1. perovskite-type SrTiO3, (111) film at +3% biaxial strain, space group Cc, pseudocubic axes a ≤ b ≤ c: PBEsol on r2SCAN+rVV10 geometries (remark: not checked against measurements) average Born effective charge of O along the a axis -2.93 e, mean O BEC along b -2.99 e, average Born effective charge of O along the c axis -3.00 e
2. perovskite SrTiO3, (111) film clamped to the lattice of SrNbO3, space group Cc, pseudocubic axes a ≤ b ≤ c: PBEsol on r2SCAN+rVV10 geometries (remark: not checked against measurements) average Born effective charge of O along the a axis -2.92 e, mean O BEC along b -2.98 e, average Born effective charge of O along the c axis -2.99 e
3. anatase TiO2 with 2 Ga for Ti and 1 O vacancy in 16 formula units, lowest arrangement found, stress-free, space group P2/m, the ideal anatase cell's axes a ≤ b: PBEsol on r2SCAN+rVV10 geometries (remark: not checked against measurements; its symmetry isn't settled) average Born effective charge of O along the a axis -3.11 e, mean O BEC along b -2.91 e, average Born effective charge of O along the c axis -2.74 e
4. TiO2 (rutile phase, 8-f.u. supercell, 2 Ti replaced with Zr), disorder modeled by one unstressed quasirandom cell, P1 space group, ideal rutile frame with b ≥ a: PBEsol on r2SCAN+rVV10 geometries (remark: not checked against measurements) average Born effective charge of O along the a axis -2.94 e, mean O BEC along b -2.95 e, average Born effective charge of O along the c axis -3.59 e
5. perovskite BaSnO3, (111) film at 0% biaxial strain, space group Pm-3m, pseudocubic axes a ≤ b ≤ c: PBEsol on r2SCAN+rVV10 geometries (remark: not checked against measurements) average Born effective charge of O along the a axis -2.41 e, mean O BEC along b -2.41 e, average Born effective charge of O along the c axis -2.40 e
6. anatase TiO2:In (2 In replacing Ti, 1 O vacancy, 8-formula-unit cell), lowest in energy of the arrangements tried, cell shape and volume relaxed, space group P1, parent anatase cell axes with a ≤ b: PBEsol on r2SCAN+rVV10 geometries (remark: not checked against measurements; the anatase cell is probably only metastable; the anatase cell is partly reconstructed) average Born effective charge of O along the a axis -2.60 e, mean O BEC along b -2.41 e, average Born effective charge of O along the c axis -2.53 e
7. rock-salt MgO supercell with 1 of its 16 Mg atoms replaced by Be, (111) film at +2% biaxial strain, space group Cm, pseudocubic axes a ≤ b ≤ c: PBEsol on r2SCAN+rVV10 geometries (remark: not checked against measurements) average Born effective charge of O along the a axis -1.97 e, mean O BEC along b -1.98 e, average Born effective charge of O along the c axis -1.98 e
8. perovskite CaTiO3 with 1 N for O and 1 F for O in 8 formula units, lowest arrangement found, stress-free, space group P1, pseudocubic axes a ≤ b ≤ c: PBEsol on r2SCAN+rVV10 geometries (remark: not checked against measurements) average Born effective charge of O along the a axis -3.18 e, mean O BEC along b -3.18 e, average Born effective charge of O along the c axis -2.83 e, average Born effective charge of N along the a axis -1.83 e, mean N BEC along b -1.84 e, average Born effective charge of N along the c axis -5.72 e
9. perovskite-type SrTiO3, (110) film commensurately strained to SrMoO3, P1 symmetry, pseudocubic coordinates with a ≤ b: PBEsol on r2SCAN+rVV10 geometries (remark: not checked against measurements; its symmetry isn't settled) average Born effective charge of O along the a axis -3.15 e, mean O BEC along b -3.13 e, average Born effective charge of O along the c axis -3.01 e
10. TiO2:Al,Sb (rutile, 4 Al_Ti + 4 Sb_Ti in 8 f.u.), most stable configuration found, fully relaxed, P-421m symmetry, ideal rutile axes, a ≤ b: PBEsol on r2SCAN+rVV10 geometries (remark: not checked against measurements) average Born effective charge of O along the a axis -1.96 e, mean O BEC along b -1.96 e, average Born effective charge of O along the c axis -2.07 e
11. anatase TiO2:Hf (1 Hf_Ti per 8 f.u.), film orientation: (001), biaxial strain: 0%, space group: P-42m, axes: ideal anatase cell with a ≤ b: PBEsol on r2SCAN+rVV10 geometries (remark: not checked against measurements) average Born effective charge of O along the a axis -3.19 e, mean O BEC along b -3.19 e, average Born effective charge of O along the c axis -2.79 e
12. rutile TiO2 with 1 Ti replaced by Y and 1 interstitial lithium in a supercell of 8 formula units, lowest-energy configuration found, relaxed to zero stress, space group P1, parent rutile axes with a ≤ b: PBEsol on r2SCAN+rVV10 geometries (remark: not checked against measurements) average Born effective charge of O along the a axis -2.53 e, mean O BEC along b -2.70 e, average Born effective charge of O along the c axis -3.30 e, average Born effective charge of Li along the a axis 1.00 e, mean Li BEC along b 1.23 e, average Born effective charge of Li along the c axis 0.85 e